Computed values

At the DFT-LDA level, an atomically thin sheet of orthorhombic O4Sn3Zn (space group Pmm2, no. 25) (N = 2 layers) (remark: doubtful) shows an IP of 4.92 eV.